Cu2Al2Te3S (C2) by r²SCAN+rVV10 shifted to the HSE06 gap -> static refractive index n(0) 2.75, ε_inf 7.57, index of refraction at 589 nm 3.04, long-wavelength birefringence 0.017, 589 nm birefringence 0.047, direct optical absorption onset E_onset at 1 μm⁻¹ 2.31 eV
Ca7SBr12 (R-3, No. 148) by r²SCAN+rVV10 shifted to the HSE06 gap -> static refractive index n(0) 1.78, ε_inf 3.16, index of refraction at 589 nm 1.81, long-wavelength birefringence 0.006, 589 nm birefringence 0.006, ν_d 34